Simulation summary

formula  symmetry  system  theory  remark  result
CaSnBi2O8  Cmmm  -  HSEsol  -  theoretical smallest direct gap 0.843 eV
BaTa2As2O11  R-3m  -  DFT-PBEsol  doubtful  hole mass (harmonic mean over directions) 1.521 m_e
TaNb2MoC4  Cm  -  DFT (r2SCAN)  -  density of states within about 0.2 eV of the Fermi level 0.264 states/eV per atom
Nb2RuPd3Si4  P-4m2  under an applied pressure of 15 GPa  MACE-MPA-0 (machine-learned potential)  -  volume 14.4 Å³ per atom
Zr5Sb4  P6_3/mcm  (11-20) in-plane biaxial strain of -3%  PET-OMAD-S (machine-learned potential)  -  energy relative to the unstrained cell 27.15 meV/atom; mean in-plane stress, positive in tension -7.065 GPa
Ti3Ir2NiIn2Si  Ama2  -  DFT (r2SCAN)  -  volume 15.6 Å³ per atom
In3Al2P5  R3m  -  PET-OMat-S (machine-learned potential)  without LO-TO splitting  top optical phonon 442 cm⁻¹
WAg  Pm-3m  at 6 GPa  EAM (force field)  -  volume 16.1 Å³ per atom
B2PN  Cmm2  Pmm2 configuration, 67% heteroatomic pairs  DFT (LDA)  doubtful: it includes the strain energy of another functional's geometry  energy relative to the Amm2 order 12.53 meV/atom
Pb2H7NS  Cc  -  GW (G0W0 from HSE06)  -  theoretical smallest direct gap 3.112 eV
Mg5Hf3  I4/mmm  -  MACE-MPA-0 (machine-learned potential)  without LO-TO splitting  top optical phonon 248 cm⁻¹
Pb3BiO6  R-3  -  DFT (r2SCAN)  -  theoretical band gap 0.00 eV
C4Te6  P2_1/c  -  rVV10  doubtful  hole mass (harmonic mean over directions) 0.994 m_e
In3S4  Fd-3m  under biaxial strain of +2% in the (001) plane, other dimensions fixed  DFT-PBEsol  doubtful  energy relative to the unstrained cell 7.131 meV/atom
SnIBr2  C2/m  -  HSE06+D3  -  volume 47.2 Å³ per atom
Ba2SiO4  P21/m  -3.6% biaxial strain in the (100) plane, other dimensions held  r2SCAN50  -  theoretical band gap 9.62 eV
LuAlH6  R-3m  using the NdAlH6 cell parameters  HSEsol  -  theoretical smallest direct gap 3.615 eV
PoSe2  C2/m  -  RPA@r2SCAN  -  energy of formation -0.06 eV per atom
BaCaAg4Ge2S8  P222  -  vdW-DF2  doubtful: it includes the strain energy of another functional's geometry  energy of formation -0.86 eV per atom
KAu2P  I-42d  -  TPSS  doubtful  mean electron mass 0.14 electron masses
Zr5Se4  I4/m  -  DFT-PBEsol  -  elastic constant C33 153.4 GPa; elastic constant C44 55.63 GPa; Poisson's ratio (Hill average) 0.296; longitudinal speed of sound in a polycrystal 4.537 km/s; transverse speed of sound in a polycrystal 2.444 km/s; elastic Debye temperature 292.4 K
strontium hexafluorozirconate (SrZrF6)  Fm-3m  using the SrTiF6 cell parameters  DFT (LDA)  -  theoretical band gap 7.21 eV
K4Mg2SnSi  Amm2  -  DFT (r2SCAN)  -  hole mass (harmonic mean over directions) 0.997 m_e; shear modulus (Hill average) 9.09 GPa; Young's modulus (Hill average) 22.79 GPa; Poisson's ratio (Hill average) 0.253; longitudinal speed of sound in a polycrystal 3.726 km/s
MgZnS2  Pmc21  -3.6% uniaxial strain along [010], other dimensions held  MS2  -  hole mass (harmonic mean over directions) 0.680 m_e